DFT results

HSE06 hybrid DFT predicts that the (111) face of Sc$_{6}$In$_{2}$N (Fm$\bar{3}$m, no. 225) (20.6-Å-thick slab) has a density of states within about 0.2 eV of the Fermi level of 0.753 states/eV per atom.
MS1 predicts that the (001) face of AgCu$_{4}$ (C2/m, no. 12) (4.1-Å-thick slab) has a density of states within about 0.2 eV of the Fermi level of 0.298 states/eV per atom.
r2SCAN meta-GGA gives a slab model of the (110) surface of yttrium disilicide (thickness ≈ 8 Å, Lu substituted for the outermost Y) a density of states within about 0.2 eV of the Fermi level of 0.417 states/eV per atom.
DFT-LDA gives ZrIrCuAl (F$\bar{4}$3m, no. 216) a density of states within about 0.2 eV of the Fermi level of 0.705 states/eV per atom and a mean Fermi velocity of 3.491 10⁵ m/s.
HSEsol gives EuRh$_{2}$Ge$_{2}$ (I4/mmm, no. 139) a density of states within about 0.2 eV of the Fermi level of 0.265 states/eV per atom, a spin polarisation near the Fermi level of 16.91 % and a largest spin moment on one atom of 6.928 μB.
r2SCAN meta-GGA predicts that the (11-20) surface of NiCu3Al (R3m) (5.2 Å film) has a density of states within about 0.2 eV of the Fermi level of 0.554 states/eV per atom, a spin polarisation near the Fermi level of -16.45 % and a largest spin moment on one atom of 0.673 μB.
HSE06 hybrid DFT predicts that SnGeTe$_{3}$ (P$\bar{3}$1m, no. 162) has a density of states within about 0.2 eV of the Fermi level of 0.324 states/eV per atom.
HSE06 hybrid DFT predicts that the (101) face of Nb$_{3}$B$_{2}$ (P4/mbm, no. 127) (8.7-Å-thick slab) has a density of states within about 0.2 eV of the Fermi level of 0.395 states/eV per atom.
r2SCAN+SOC gives the (0001) surface of TaPd3 (P63/mmc) (11.5 Å film) a density of states within about 0.2 eV of the Fermi level of 0.491 states/eV per atom.
HSE06 hybrid DFT gives the (110) surface of Hf2RhAu3 (P4mm) (7.4 Å film) a density of states within about 0.2 eV of the Fermi level of 0.451 states/eV per atom.
HISS gives Ti$_{5}$In$_{2}$Sn (I4/mmm, no. 139) a density of states within about 0.2 eV of the Fermi level of 0.543 states/eV per atom.
DFT (PBEsol) predicts that the (110) face of Mn$_{3}$Fe$_{4}$ (C2/m, no. 12) (11.4-Å-thick slab) (remark: doubtful) has a density of states within about 0.2 eV of the Fermi level of 1.358 states/eV per atom, a spin polarisation near the Fermi level of 21.63 % and a largest spin moment on one atom of 2.381 μB.
HISS gives the (11$\bar{2}$0) face of Cu$_{6}$InSn (P$\bar{6}$m2, no. 187) (10.9-Å-thick slab) a density of states within about 0.2 eV of the Fermi level of 0.261 states/eV per atom.
WC predicts that the (010) face of ZrTiSi$_{4}$ (P$\bar{1}$, no. 2) (15.1-Å-thick slab) has a density of states within about 0.2 eV of the Fermi level of 0.383 states/eV per atom.
r2SCAN+D3(BJ) gives the (100) surface of HfPtPd2 (I4/mmm) (5.9 Å film) a density of states within about 0.2 eV of the Fermi level of 0.474 states/eV per atom.
rev-vdW-DF2 gives the (11$\bar{2}$0) face of Hf$_{2}$CSe MAX phase (5.1-Å-thick slab) (remark: doubtful) a density of states within about 0.2 eV of the Fermi level of 0.701 states/eV per atom.
rev-vdW-DF2 gives a freestanding sheet of Hf$_{2}$ZrTaSe$_{8}$ (Pm, no. 6) (1 ML) a density of states within about 0.2 eV of the Fermi level of 0.316 states/eV per atom.
DFT-LDA predicts that MnSnS$_{4}$ (P2/m, no. 10) has a density of states within about 0.2 eV of the Fermi level of 0.243 states/eV per atom, a spin polarisation near the Fermi level of -26.53 % and a largest spin moment on one atom of 2.770 μB.
DFT (PBEsol) predicts that the (10$\bar{1}$0) face of NbMo$_{2}$ (P$\bar{3}$m1, no. 164) (15.5-Å-thick slab) has a density of states within about 0.2 eV of the Fermi level of 0.708 states/eV per atom.
DFT-LDA predicts that a freestanding sheet of Nb$_{2}$CSe$_{2}$ (R$\bar{3}$m, no. 166) (number of layers: 3) has a density of states within about 0.2 eV of the Fermi level of 0.238 states/eV per atom.
DFT-LDA gives the (001) face of Ta$_{5}$NbMo$_{6}$ (Immm, no. 71) (20.3-Å-thick slab) a density of states within about 0.2 eV of the Fermi level of 0.739 states/eV per atom.
HSE06 hybrid DFT predicts that the (11$\bar{2}$0) face of PdSnSe$_{2}$ (R$\bar{3}$m, no. 166) (5.9-Å-thick slab) has a density of states within about 0.2 eV of the Fermi level of 0.521 states/eV per atom.
HISS gives the (001) face of YScIr (Pnma, no. 62) (12.8-Å-thick slab) a density of states within about 0.2 eV of the Fermi level of 0.677 states/eV per atom.
LDA+SOC predicts that the (100) surface of Np2Ni2In (P4/mbm) (10.5 Å film) (remark: not the ground state) has a density of states within about 0.2 eV of the Fermi level of 2.970 states/eV per atom, a largest spin moment on one atom of 3.272 μB and a largest orbital moment on one atom, in size of 3.616 μB.
r2SCAN-L predicts that a slab model of the (111) surface of TiRh$_{3}$ (film thickness ~13 Å) has a density of states within about 0.2 eV of the Fermi level of 0.999 states/eV per atom.
DFT (PBEsol) predicts that the (010) face of Au$_{6}$Ag$_{5}$Ge (C2/m, no. 12) (8.6-Å-thick slab) has a density of states within about 0.2 eV of the Fermi level of 0.329 states/eV per atom.
v2-sregTM predicts that the (100) surface of SrMg2SnSi (I4mm) (4.6 Å film) has a density of states within about 0.2 eV of the Fermi level of 0.364 states/eV per atom.
DFT (PBEsol) predicts that the (010) face of Sc$_{4}$HfN$_{5}$ (Immm, no. 71) (4.5-Å-thick slab) has a density of states within about 0.2 eV of the Fermi level of 0.292 states/eV per atom.
DFT (PBEsol) predicts that the (110) face of Pt$_{5}$Ge$_{2}$ (C2/c, no. 15) (9.9-Å-thick slab) has a density of states within about 0.2 eV of the Fermi level of 0.558 states/eV per atom.
BLYP predicts that the (110) surface of Sc5IrZn4 (P4/mmm) (9.3 Å film) has a density of states within about 0.2 eV of the Fermi level of 0.944 states/eV per atom.
MS1 predicts that the (100) face of MoRu$_{6}$ (C2/m, no. 12) (8.4-Å-thick slab) has a density of states within about 0.2 eV of the Fermi level of 1.033 states/eV per atom.
r2SCAN+D3(BJ)-ATM gives the (100) face of ZrPd$_{2}$Al$_{5}$ (I4/mmm, no. 139) (8.2-Å-thick slab) a density of states within about 0.2 eV of the Fermi level of 0.398 states/eV per atom.